Q: What does PBEsol give for Co2PtAl3 (space group P4/mmm, tetragonal)?
A: The lowest optical phonon at the zone centre (negative if imaginary) is 79.33 cm⁻¹.